Simulation summary

## amorphous InGaZnO4 of low density (5.24 g/cm³), O atom (neighbours Zn at 1.92 Å (which has 3 O), In at 2.12 Å (5 O), In at 2.22 Å (5 O), In at 2.33 Å (6 O); 2.38 Å from the defect) at an O vacancy holding two H (charge +1; as two H on metals; the missing O was bonded to 2 In and 2 Zn; nearest metals In at 2.0 Å, In at 2.2 Å, Zn at 2.2 Å, Zn at 2.3 Å and Ga at 3.4 Å)
r2SCAN meta-GGA results
remark: a learned potential made the glass; this form is never the stable one in HSE06
net s spin on the atom (in its PAW sphere): 0.004 electrons
net p spin on the atom (in its PAW sphere): 0.120 electrons

## gas-phase dissociative ionization e⁻ + ZrCp(NH2) → ZrCp⁺ + NH2 + 2 e⁻
B2GP-PLYP-D3(BJ)//ωB97X-D3(BJ) results
remark: not checked against measurements
thermochemical threshold energy at 0 K: 9.85 eV

## amorphous silicon oxycarbide with 9% C and no H (modelled as Si42C10O64), one Ar atom, at one cell's bottleneck, in a ring of 10 Si, 1 C and 9 O atoms, centred 2.33 Å from the nearest atom of the undisturbed glass, closest contact Ar to O 2.57 Å
rev-vdW-DF2 on r2SCAN+rVV10 geometries results
remark: not checked against measurements; the glass is a bond-switching model
barrier to permeation (highest point of the easiest path through the glass, relative to the free gas): 1.07 eV
barrier to diffusion (highest point of the easiest path through the glass, relative to the lowest site): 1.34 eV

## 180° DW on (010) in o-Hf0.821Y0.089Nb0.089O2 (Pca21), tetragonal component switched, polar layers matched across the boundary, locally orthorhombic Pbca, one sample of random alloy disorder on 168 sites
r2SCAN on r2SCAN+rVV10 geometries results
remark: not checked against measurements
wall energy: -26 mJ/m²
mean barrier for the wall to move one step, held flat (with oxygen crossing the cation plane): 277 mJ/m²

## zinc-blende GaAs (F-43m), vacancy of As, net spin 0 μB at charge +3 and 1 μB at charge +2
r2SCAN meta-GGA results
remark: one charge is never the lowest (negative U); one charge would lose its carrier to a band; such values missed their lab check
relaxation energy (charge +3, from the geometry of charge +2): 0.40 eV
Huang Rhys factor (charge +3, from the geometry of charge +2): 33
effective phonon energy (charge +3, along the +3/+2 configuration coordinate): 12 meV
relaxation energy (charge +2, from the geometry of charge +3): 0.32 eV
Huang Rhys factor (charge +2, from the geometry of charge +3): 28
effective phonon energy (charge +2, along the +3/+2 configuration coordinate): 11 meV

## GeH3Br → GeH3 + Br (gas phase)
B2GP-PLYP-D3(BJ)//ωB97X-D3(BJ) results
remark: not checked against measurements
bond dissociation energy at 0 K: 3.50 eV

## thermal ALD of Ir on Ir(111) from Ir(Me-amd)(CO)2, then chd, doses: 10 Pa for 2 s then 100 Pa for 10 s, with 5 s purges, Me-amd: N,N'-dimethylacetamidinate, chd: 1,3-cyclohexadiene
a mean-field microkinetic model on r2SCAN+rVV10//rev-vdW-DF2 (worse than guessing on published processes) results
remark: this model missed its lab check; the model has no sink for the precursor's carbon, so any that stays limits growth; no growth of Ir, with solid C favoured; that may be false, as this functional puts deposition too far uphill; not yet steady
net Ir growth per cycle (200 °C): 0.14 atoms/nm²

## the reaction WH* → W* + H* on W(110)
optB88-vdW//rev-vdW-DF2 results
remark: this method puts whole depositions too far uphill
reaction energy (each species adsorbed separately): -0.23 eV

## non-crystalline In–Ga–Zn oxide with [In]:[Ga]:[Zn] = 1:1:2, In atom (neighbours O at 2.07, 2.13, 2.14, 2.18 and 2.21 Å; nearest metal In at 3.05 Å; 4.52 Å from the defect) at an O vacancy (charge +1; the missing O was bonded to 2 In and 2 Zn; nearest metals Zn at 2.0 Å, In at 2.1 Å, In at 2.3 Å, Zn at 2.4 Å and In at 3.2 Å)
HSE06 on r2SCAN geometries results
remark: a learned potential made the glass; this form is never the stable one in HSE06
net s spin on the atom (in its PAW sphere): 0.004 electrons
net p spin on the atom (in its PAW sphere): 0.002 electrons
net d spin on the atom (in its PAW sphere): 0.000 electrons

## clean (0001) facet of Ru, reaction [C6H17N2Si]* + Hf(MeCp)2Me(OMe) → Me* + [C6H17N2Si]Hf(MeCp)2(OMe)* (Hf(MeCp)2Me(OMe) = methoxo(methyl)bis(methylcyclopentadienyl)hafnium) at a full inhibitor layer of bis(dimethylamino)dimethylsilane (bound by SiMe2(NMe2)2 → SiC6H17N2* + ½ H2; 1.9 per nm²), A = 1.57 nm², P = 10 Pa
transition-state theory on optB88-vdW//r2SCAN+rVV10 results
remark: not checked against measurements; an unconfirmed saddle; with estimated vibrations
log10 of the rate constant of the reaction from the adsorbed state in s⁻¹ (250 °C): -6.8

## methylated amorphous SiO2 with 2.8 × 10¹⁴ Si-CH3/cm² and 1.4 × 10¹⁴ OH/cm² (SiOCH model), reaction [C2H3O2]* + RuCp2 → C5H5* + [C2H3O2]Ru(C5H5) (RuCp2 = bis(cyclopentadienyl)ruthenium) at a full inhibitor layer of acetic acid (bound by AcOH + OH* → C2H3O2* + H2O; 0.7 per nm²), 1.45 nm² surface unit cell
HSE06-D3(BJ)//r2SCAN+rVV10 results
remark: not checked against measurements; a higher saddle may lie on the way; from a constrained structure, not a true saddle; one patch of a glass that a learned potential made; the slab may have a lower form
transition-state energy (relative to the separated reactants): 3.23 eV
activation barrier (from the adsorbed state): 3.89 eV

## NiCl2(10-14) facet, reaction Ni(CNCH3)2* + 2 Cl* → Ni vacancy + NiCl2(CNCH3)2(g) at a top Ni atom (originally bonded to 5 Cl), surface unit cell of 1.44 nm²
r2SCAN+rVV10 results
remark: not checked against measurements; another spin state is close in energy
desorption energy of the etch product: 2.54 eV

## Mo(110)-(2×1) with 0.5 ML of O in threefold hollow sites, N atom (bonded to 2 C and Hf) of intact adsorbed HfCp(NMe2)3, θ = 0.89 nm⁻²
r2SCAN ΔSCF on r2SCAN+rVV10 geometries results
remark: not checked against measurements; at best metastable, as a reacted form is lower; the hole is probably overscreened in this small cell
core-level N 1s binding-energy shift (relative to N bonded to 2 C and Hf in gaseous HfCp(NMe2)3, after adding the adsorbate-free surface's work function): 0.20 eV
final-state (screening) part of the N 1s shift (relative to N bonded to 2 C and Hf in gaseous HfCp(NMe2)3, after adding the adsorbate-free surface's work function): -1.47 eV

## α-Al2O3, V_{O}-N_{O} associate, charge +2, spin 1/2, about C1 symmetry, nucleus: Al with 5 O at 1.86 to 1.97 Å and 1 N at 2.00 Å, 2.0 Å from the atom with the most spin
r2SCAN on HSE06 geometries results
quadrupole coupling eQVzz/h of ²⁷Al: -1.57 MHz
net spin on the atom (in its Voronoi cell): 0.004 electrons

## bare Si(100) p(2×2) surface with tilted dimers, surface Si atom (bonded to 3 Si, and to O of the adsorbate; 0.4 Å below the adsorbate-free surface's top heavy atom) beside intact adsorbed acetylacetone (enol), θ = 0.85 nm⁻²
HSE06 ΔSCF on r2SCAN+rVV10 geometries results
remark: at best metastable, as a reacted form is lower
core-level Si 2p3/2 binding energy (from the vacuum level of the adsorbate-free surface, calibrated to one measured line): 104.98 eV
core-level Si 2p3/2 binding-energy shift (relative to the substrate's own line): 0.69 eV

## Al(acac)(CH3) adsorbed on Al-terminated RuAl(100), acac: acetylacetonate
rev-vdW-DF2 results
net Bader charge on the adsorbate: -1.16 e
work function change on adsorption (one adsorbate per 1.07 nm²): 0.10 eV
highest harmonic wavenumber of the adsorbate: 3049 cm-1

## gaseous CHCCHCCCHCHO, 10 Pa in 100 Pa of N2
unimolecular rate theory on r2SCAN-D4//PBE0-D3(BJ) results
remark: the same calculation in ωB97M-V missed its lab check on main-group rates; faster routes may be missing
log10 of an upper bound on the total one-step unimolecular decomposition rate in s⁻¹ (100 °C): -23.9
log10 of an upper bound on the total one-step unimolecular decomposition rate in s⁻¹ (200 °C): -15.1
log10 of an upper bound on the total one-step unimolecular decomposition rate in s⁻¹ (300 °C): -9.2
log10 of an upper bound on the total one-step unimolecular decomposition rate in s⁻¹ (400 °C): -4.9
temperature at which an upper bound on the total one-step unimolecular decomposition rate reaches 0.01 s⁻¹: 495 °C

## unmodified TiN (100) surface, ordered monolayer of the carboxylic acid C3H6O2 (R-COOH → RCOO* + ½ H2, R = ethyl), 3.74 × 10¹⁴ molecules/cm², 1 per cell
optB88-vdW on rev-vdW-DF2 geometries results
remark: not checked against measurements; noisy by about 0.05 eV
work function of the uncoated surface: 3.20 eV

## beta-Si3N4 (P63/m), N_{Si} defect, total magnetic moment 0 μB for q = -1 and 1 μB for q = -2
HSE06 + one-dimensional multiphonon theory results
remark: other routes probably dominate; such values missed their lab check badly, and real capture can be far faster
direct multiphonon capture cross-section at 300 K (hole capture at charge -2): 7.3e-19 cm²
direct multiphonon capture cross-section at 150 K (hole capture at charge -2): 9.3e-19 cm²
direct multiphonon capture cross-section at 450 K (hole capture at charge -2): 1.2e-18 cm²
direct multiphonon capture coefficient at 300 K (hole capture at charge -2): 8.4e-12 cm³/s
activation energy of the capture cross-section near 300 K (hole capture at charge -2): 0.01 eV

## Ta (Im-3m), step running along the [001] direction on the (110) facet, unreconstructed, monatomic step, from vicinal (750), terrace width 13.9 Å
r2SCAN+rVV10 on rescaled PBEsol geometries results
remark: such dipoles came out smaller than the few measured ones
step dipole moment per period (positive if it lowers the work function): 0.509 D

## monoclinic HfO2 (P21/c), Sr on Hf's site, net spin 1 μB at charge -1 and 0 μB at charge -2
r2SCAN meta-GGA results
remark: one charge is never the lowest (negative U)
mass-weighted displacement ΔQ between the charge states (-1/-2): 3.45 amu^½ Å
largest displacement of an atom between the charge states (-1/-2): 0.24 Å

## Al3Sc (Pm-3m), substitutional P (P_Sc) in the off-centre configuration
r2SCAN meta-GGA results
relaxation volume (216-site supercell): 4.3 Å³
distance from the defect atom to the nearest Al atom: 2.38 Å
displacement of the P defect atom from the center of its site: 1.07 Å
Bader charge of the P defect atom: -2.54 e

## bare Cu(111), ordered monolayer of the sulfonic acid C10H5F17O3S (R-SO3H → RSO3* + ½ H2, R = 1H,1H,2H,2H-perfluorodecyl), 2.6 molecules per nm², 1 per cell
rev-vdW-DF2 results
remark: this kind of calculation missed its lab check; such changes were mostly too negative
change in work function on coating: -0.28 eV

## clean TiSi2(001) with the C54 structure, reaction Hf(NMe2)4 → Hf(NMe2)3* + NMe2* (Hf(NMe2)4 = tetrakis(dimethylamido)hafnium) at a full inhibitor layer of acetic acid (bound by AcOH → C2H3O2* + H*; 3.2 per nm²), less one molecule per cell,, 1.57 nm² surface unit cell
rev-vdW-DF2//r2SCAN+rVV10 results
remark: not checked against measurements; other bonds change too; the slab has a lower form
reaction energy (from the separated reactants to the adsorbed products): 0.30 eV